DFT results

AlTi36N40 in P4mm | r2SCAN meta-GGA | mean atomic volume: 10.0 A^3/atom
Ti₄Ta₂O₁₃ in #10 | r2SCAN meta-GGA | mean atomic volume: 12.7 A^3/atom